Computed values

According to HSE06@PBE, BeCd2ZnSe4 in Pmm2 has a computed bandgap of 2.1 eV.